Simulation summary

clean Co(0001) surface, surface Co atom (bonded to 9 Co, and to C and Al of the adsorbate; 0.1 Å above the adsorbate-free surface's top heavy atom) beside intact adsorbed AlEt3, adsorbate coverage of 1.19 per nm² by RPBE ΔSCF on r2SCAN+rVV10 geometries (remark: its lab check passed, but had no case like this; partly dissociated, with a bond stretched by over 18%; at best metastable, as a reacted form is lower; about the mean of a spin-split line) => Co 2p3/2 chemical shift referenced to the substrate's own Co 2p3/2 line 0.00 eV
adsorbate-free β-Si3N4(0001), Co atom (bonded to 7 C, and to Si of the surface) of intact adsorbed CoCp(CO)2, adsorbate coverage of 0.67 per nm² by PBEsol ΔSCF on r2SCAN+rVV10 geometries (remark: not checked against measurements; the surface is metastable, as it has a lower form; less sure for a transition metal in a compound) => core-level Co 2p3/2 binding-energy shift relative to Co bonded to 7 C in gaseous CoCp(CO)2 -0.63 eV
TiO2(101) (anatase, clean surface), Co atom (bonded to 7 C) of intact adsorbed CoCp(CO)2, adsorbate coverage of 0.86 per nm² by r2SCAN ΔSCF on r2SCAN+rVV10 geometries (remark: not checked against measurements; less sure for a transition metal in a compound) => core-level Co 2p3/2 binding-energy shift relative to Co bonded to 7 C in gaseous CoCp(CO)2 -0.15 eV, initial-state part of the Co 2p3/2 shift (relative to Co bonded to 7 C in gaseous CoCp(CO)2) 0.96 eV, final-state (screening) part of the Co 2p3/2 shift (relative to Co bonded to 7 C in gaseous CoCp(CO)2) -1.11 eV
Si(100)-(2×1), with one H on each dimer atom, Co atom (in C2HCoO2; bonded to H and 2 C, and to 3 Si of the surface) of the adsorbed product of the step Si-H* + CoCp(CO)2 → Si-Co(CO)2* + CpH, coverage 0.85 per nm² by HSE06 ΔSCF on r2SCAN+rVV10 geometries (remark: not checked against measurements; the product may have lower forms; less sure for a transition metal in a compound) => core-level Co 2p3/2 binding-energy shift relative to Co bonded to 7 C in gaseous CoCp(CO)2 -2.39 eV
clean α-Al2O3(0001) slab, Co atom (bonded to 5 C and Co) of intact adsorbed dicobalt hexacarbonyl tert-butylacetylene, adsorbate coverage of 0.73 per nm² by PBEsol ΔSCF on r2SCAN+rVV10 geometries (remark: not checked against measurements; a bond of the surface opens; less sure for a transition metal in a compound) => core-level Co 2p3/2 binding-energy shift (relative to Co bonded to 5 C and Co in gaseous CCTBA) -0.08 eV
bare CoSi2(111), ending in a Si-Co-Si trilayer, surface Co atom (bonded to 7 Si, and to Si of the adsorbate; 0.5 Å below the adsorbate-free surface's top heavy atom) beside intact adsorbed SiH3, coverage 0.91 per nm² by PBEsol ΔSCF on r2SCAN+rVV10 geometries (remark: its lab check passed, but had no case like this) => Co 2p3/2 chemical shift referenced to the substrate's own Co 2p3/2 line 0.14 eV
bare Mo(110), Co atom (bonded to 5 C, and to Mo of the surface) of intact adsorbed dicobalt hexacarbonyl tert-butylacetylene, coverage 0.65 per nm² by PBEsol ΔSCF on r2SCAN+rVV10 geometries (remark: not checked against measurements; partly dissociated, with a bond stretched by over 18%; less sure for a transition metal in a compound) => core-level Co 2p3/2 binding-energy shift (relative to Co bonded to 5 C and Co in gaseous CCTBA, after adding the adsorbate-free surface's work function) -2.83 eV
bare Al(111), Co atom (in C6H5CoO; bonded to 6 C, and to 3 Al of the surface) of the adsorbed product of the step CoCp(CO)2 → Co(C5H5)(CO)* + CO*, coverage 0.91 per nm² by RPBE ΔSCF on r2SCAN+rVV10 geometries (remark: not checked against measurements; the product may have lower forms; less sure for a transition metal in a compound) => core-level Co 2p3/2 binding-energy shift (relative to Co bonded to 7 C in gaseous CoCp(CO)2, after adding the adsorbate-free surface's work function) -3.20 eV